First-principles data

When ScIn2Ga3Al6P12 (space group P1) is calculated with HSE06 (remark: doubtful: it includes the strain energy of another functional's geometry), the excess enthalpy over a mechanical mixture of Pm InGaAl$_2$P$_4$ and Pm ScGaAl$_2$P$_4$ is -0.156 meV per atom.